DFT results

ScInN2 (P4/mmm), (110) surface, 11.4 Å film by PBEsol -> electron affinity χ 3.8 eV